crystal & symmetry & system & functional & computed band gap [eV] & experiment \\
\hline
Ca$_{2}$IrB & #160 & - & r2SCAN & 0.00 & - \\
Zr$_{5}$MoN$_{6}$ & #187 & - & HSE06 & 0.00 & - \\
Ga7P3As3Sb & R3m & - & HISS+SOC & 0.65 & - \\
YPd$_{2}$Al$_{3}$ & #191 & (10$\bar{1}$0) plane strained biaxially by +3% & HSE06 & 0.00 & - \\
KLi$_{6}$AsO$_{6}$ & #166 & - & HSE06 & 4.84 & - \\
LiLuOS & #129 & - & HSE06 & 3.95 & - \\
SiGe & #44 & -2.4% biaxial strain in (001), no Poisson relaxation & mBJ & 0.63 & Si0.5Ge0.5 (alloy, amorphous): optical gap 1.43 eV (film, hydrogenated a-Si,Ge:H, about 50 at.% Ge, magnetron sputtered, Tauc plot) \\
CdSbSe$_{3}$ & #148 & - & HSE06+D3(BJ) & 1.23 & - \\
Ta4W2Ru3 & P-3m1 & - & WC & 0.00 & - \\
ReRh$_{2}$Al$_{3}$ & #123 & - & LDA & 0.00 & - \\
Ag$_{2}$O$_{3}$ (silver(III) oxide) & #43 & - & PBEsol+D3 & 0.50 & - \\
B3 zinc oxide & - & - & LDA (VWN) & 0.65 & band gap 3.27 eV (zinc blende) \\